DFT results

P at the Ir(111)/bilayer graphene coincidence interface, most stable interstitial site, one solute atom per 0.83 nm², matched at 13:16 surface cells, rotated by 13.9°, graphene strained by -0.5% and -0.5%; r²SCAN+rVV10 (remark: not checked against measurements; an idealized interface, with no sites tried inside the graphene); impurity segregation energy with respect to the substitutional position in bulk Ir (negative = attractive): -2.35 eV